Simulation summary

At the DFT-r2SCAN level, ScNi2Pt3 (Cmmm) (remark: doubtful: the cell and its end members may not have kept one structure) shows an energy of mixing from ScNi5 and ScPt5 in the P6/mmm structure of -114.4 meV/atom. According to vdW-DF-cx, ScNiPt4 (Cmmm) (remark: doubtful: it includes the strain energy of another functional's geometry) has an energy of mixing from ScNi5 and ScPt5 in the P6/mmm structure of -83.68 meV/atom.